Calculated properties

We ran r²SCAN+rVV10 on a single Co adatom on Co(0001) with a quarter monolayer of Cl (remark: not checked against measurements; the adatom is metastable, as it's lower once it enters or rearranges the surface; it may sink or react before it hops; the added element's arrangement is assumed) and found that its hopping diffusion barrier in the easiest direction is 0.219 eV. We ran HSE06//r²SCAN+rVV10 on a single Sn adatom on uncoated MgO(100) (remark: the same calculation in r2SCAN+rVV10 missed its lab check on barriers; assumes that the spin changes freely along the path) and found that its hopping diffusion barrier in the easiest direction is 0.726 eV. When the Co adatom on pseudomorphic 2 ML Nb/Ta(110) is calculated with DFT-PBEsol (remark: not checked against measurements; functionals disagree on its spin; the added element's arrangement is assumed), the hopping diffusion barrier in the easiest direction is 0.446 eV. When Mn/Ni(111) (single adatom, 1.5% biaxial compression) is calculated with RPBE (remark: not checked against measurements), the hopping diffusion barrier in the easiest direction is 0.051 eV.